Simulation summary

* boron substituting for silicon with added hydrogen close to the interface between Si₄O₅N₂ and Si(001), 1.1 Å into the Si from interface 1: HSE (remark: one site in one model; not checked against measurements) binding energy referenced to interstitial hydrogen 5.5 Å inside the silicon (positive when bound, Fermi level at the silicon valence band edge) 1.10 eV, H binding energy referenced to an interstitial site 5.5 Å inside the Si (Fermi level at the center of the Si bandgap, positive if favorable) 2.23 eV, E_bind w.r.t. interstitial H lying 5.5 Å into the Si (εF = E_CBM of Si, positive if exothermic) 1.75 eV